Ti2RhPd in P4/mmm
functional: r2SCAN meta-GGA
resistivity–mean free path product along the worst axis: 20.6 ×10⁻¹⁶ Ω m²

Cu2FeSnSe4 in I-42m
functional: HSE06 hybrid DFT
calculated band gap E_g: 1.03 eV
experimental value: Cu2FeSnSe4 (stannite, I-42m): optical gap 1.05 eV (approximate, film grown at 350 C, UV-visible spectrophotometry)

BaRuGa2Al in P4/mmm
functional: r2SCAN meta-GGA
average partial charge on barium by Bader partitioning: 1.07 e
average partial charge on ruthenium by Bader partitioning: -2.17 e
average partial charge on gallium by Bader partitioning: -0.04 e
average partial charge on aluminum by Bader partitioning: 1.18 e

Hf6CrSb2 in P-62m
functional: r2SCAN meta-GGA
nearest-neighbour bond length d(Hf–Cr): 2.63 Å
nearest-neighbour bond length d(Hf–Sb): 2.97 Å

LaYRu2Ga2 in P-3m1
functional: r2SCAN meta-GGA
average partial charge on lanthanum by Bader partitioning: 1.46 e
average partial charge on yttrium by Bader partitioning: 1.67 e
average partial charge on ruthenium by Bader partitioning: -1.29 e
average partial charge on gallium by Bader partitioning: -0.27 e

Ca3LaTe4 in I4/mmm
functional: r2SCAN+rVV10
free-carrier plasma frequency: 2.96 eV
RMS Fermi velocity: 6.17 ×10⁵ m/s
product of resistivity and mean free path: 35.0 ×10⁻¹⁶ Ω m²
minimum plasma frequency: 2.67 eV
largest principal value of ω_p: 3.09 eV
ρλ product along the best axis: 32.2 ×10⁻¹⁶ Ω m²

CeSi3N5 in P212121
functional: r2SCAN meta-GGA
calculated min. direct gap: 1.00 eV

TiTaGaC in P-6m2
functional: r2SCAN meta-GGA
remark: metallic, and in good metals electrons carry most of the heat
ratio of bulk modulus to shear modulus: 1.48
longitudinal sound velocity: 6.11 km s⁻¹
sound velocity v_T (shear mode): 3.64 km s⁻¹
average speed of sound: 4.03 km s⁻¹
Debye temperature T_D: 500 K
lower limit of lattice thermal conductivity: 1.3 W/m-K

YAgAs2 in I4/mmm
functional: r2SCAN meta-GGA
volume-specific absorption cross-section σ_abs/V of a small sphere in H₂O (400–700 nm): 15 μm²/μm³
volume-specific absorption cross-section σ_abs/V of a small sphere in H₂O (700–1350 nm): 6.6 μm²/μm³

C5H12N8O8 in I-4
functional: r2SCAN+rVV10 shifted to the HSE06 gap
refractive index at 589 nm (E ⊥ c): 1.85
RI at 589 nm (along c): 1.55

Ba2Cu2Al3 in C2/m
functional: r2SCAN meta-GGA
ε_2^inter(0.5 eV): 56
ε_2^inter(0.75 eV): 31
ε_2^inter(1 eV): 26
ε_2^inter(1.25 eV): 22
ε_2^inter(1.5 eV): 20
ε_2^inter(2 eV): 18

SrCa2Po3 in Immm
functional: HSE06 hybrid DFT
calculated band gap E_g: 2.10 eV